First-principles data

Crystal; Symmetry; Case; Functional; Remark; Formation energy [eV/atom]
tetragonal zinc orthostannate; I-42d; -; PBEsol; -; -1.48
tetragonal Sr2RuNbO6; P4/mmm; -; SevenNet-l3i5 (machine-learned potential); -; -2.32
Mg2HfZrO6; P4/mmm; -; WC; -; -2.72
tetragonal TlRbSn2I6; P4/mmm; -; r2SCAN; doubtful: it includes the strain energy of another functional's geometry; -0.88
monoclinic W2CoZn2O8; C2/c; -; PBE+U; -; -1.88
hexagonal Ta5P6; P63/mcm; -; PBEsol; -; -0.62
orthorhombic YSc2Ga2N5; Imm2; -; r²SCAN+rVV10+SOC; -; -1.29
monoclinic sodium indium tungstate; P2/c; ordered, space group P2/c, 100% unlike pairs; PBEsol; -; -2.10